PBE run on triclinic Y2InGaAl2N6 (P1), V_N^0 center (site 1 of 6), 36-atom cell, from the pure elements finished: E_f = 3.41 eV
PET-OMat-S+D3(BJ) (machine-learned potential) run on Mg2SnSiN4 (I-4), neutral Mg vacancy (site 2 of 2), 32-atom cell, from the pure elements finished: E_f = 6.69 eV
PBE+D3(BJ) run on rhombohedral ordered Ba0.75Sr0.25Si2 (R32), Ba_i^0 center, 24-atom cell, from the pure elements (remark: doubtful: it includes the strain energy of another functional's geometry) finished: E_f = 3.68 eV
PET-OMat-S (machine-learned potential) run on orthorhombic Al3N2P (Imm2), V_N^0 center, 30-atom cell, from the pure elements finished: E_f = 4.25 eV
r2SCAN run on orthorhombic Nb2CN (Pmm2), V_Nb^0 center (next to 2 C and 4 N), 32-atom cell, from the pure elements (remark: doubtful: it includes the strain energy of another functional's geometry) finished: E_f = 4.12 eV
r2SCAN run on trigonal Si6Ge5Sn (P3m1), V_Si^0 center (site 4 of 6), 36-atom cell, from the pure elements (remark: doubtful: it includes the strain energy of another functional's geometry) finished: E_f = 3.41 eV
PBE run on scheelite-type barium tungsten oxide (I41/a), Cu_i^0 center, 24-atom cell, from the pure elements finished: E_f = 3.75 eV
r2SCAN+SOC run on In3Sb2As (P21), neutral As vacancy, 24-atom cell, from the pure elements (remark: doubtful: it includes the strain energy of another functional's geometry) finished: E_f = 2.78 eV
r2SCAN+D3(BJ)-ATM run on Ba2TiSnO6 (Fm-3m), neutral Sn vacancy, 40-atom cell, from the pure elements finished: E_f = 11.22 eV
WC run on cadmium(II) chloride, V_Cd^0 center in a sheet, 36-atom cell, Cd-rich finished: E_f = 5.84 eV
PBEsol run on HfZr2TiO8 (P-42m), neutral Ti interstitial, 24-atom cell, from the pure elements finished: E_f = 1.18 eV
PBE run on cubic caesium hexachloroplatinate (Fm-3m), V_Cs^0 center, 36-atom cell, from the pure elements finished: E_f = 5.38 eV
revPBE run on TiSiO4 (Pnc2), neutral Ti vacancy, 24-atom cell, from the pure elements (remark: doubtful: it includes the strain energy of another functional's geometry) finished: E_f = 13.72 eV
PBE run on sulvanite copper niobium sulfide, V_S^0 center, 32-atom cell, from the pure elements (remark: doubtful: it includes the strain energy of another functional's geometry) finished: E_f = 4.01 eV
PBE run on rhombohedral GaAlO3 (R-3), Ga_Al^0 center, 40-atom cell, from the pure elements (remark: doubtful: it includes the strain energy of another functional's geometry) finished: E_f = 3.21 eV
PBE run on tetragonal ordered Ta0.75Nb0.25C (I4/mmm), V_Nb^0 center, 32-atom cell, from the pure elements (remark: doubtful: it includes the strain energy of another functional's geometry) finished: E_f = 4.20 eV
vdW-DF2 run on inverse spinel magnesium gallium oxide (Imma), V_Ga^0 center (4-fold site), 28-atom cell, from the pure elements (remark: doubtful: it includes the strain energy of another functional's geometry) finished: E_f = 9.00 eV
PBE run on trigonal Ta2VC3 (P-3m1), Vac_C^0 center (next to 3 Ta and 3 V), 24-atom cell, from the pure elements finished: E_f = 0.07 eV
r2SCAN+rVV10 run on InAs (Imm2), neutral In vacancy, under +2.25% of biaxial strain in the (110) plane, 32-atom cell, As-rich (remark: doubtful) finished: E_f = 3.23 eV
PET-OMat-S (machine-learned potential) run on CoSi2 (R-3m), neutral Si-on-Co antisite, under -2.25% of biaxial strain in the (111) plane, 24-atom cell, Si-rich finished: E_f = 1.30 eV
TPSS run on lithium niobite (LiNbO2), H_i^0 center, under +1% of biaxial strain in the (0001) plane, 32-atom cell, from the pure elements (remark: doubtful: it includes the strain energy of another functional's geometry) finished: E_f = 2.35 eV
PBEsol+D3(BJ) run on dhcp aluminium, V_Al^0 center (site 1 of 2), 48-atom cell, from the pure elements (remark: doubtful: it includes the strain energy of another functional's geometry) finished: E_f = 0.93 eV
PBE run on Cd8S4Se3Te (Pm), neutral S-on-Se antisite (site 3 of 3), 32-atom cell, from the pure elements finished: E_f = -0.02 eV
LDA run on sphalerite-type cadmium(II) selenide, Cd_i^0 center, 32-atom cell, Se-rich finished: E_f = 3.15 eV